- cubic germanium (Fd-3m), sheared along [1-10] on (111), cell otherwise free to relax: PBEsol Cauchy shear stress τ under 1.4% shear deformation 0.58 GPa, Cauchy shear stress τ under 3.5% shear deformation 1.42 GPa, Cauchy shear stress τ under 7% shear deformation 2.76 GPa, Cauchy shear stress τ under 10.5% shear deformation 3.88 GPa, Cauchy shear stress τ under 14% shear deformation 4.66 GPa, Cauchy shear stress τ under 17.5% shear deformation 5.17 GPa